Calculated properties

Calculations on CH₃I(ads) on Al₃Ti(110) with Al termination with rev-vdW-DF2 yield a shortest bond from adsorbate I to surface Al of 3.00 Å, a longest C-H bond length within the adsorbate of 1.10 Å and a C-I bond length within the adsorbate of 2.17 Å.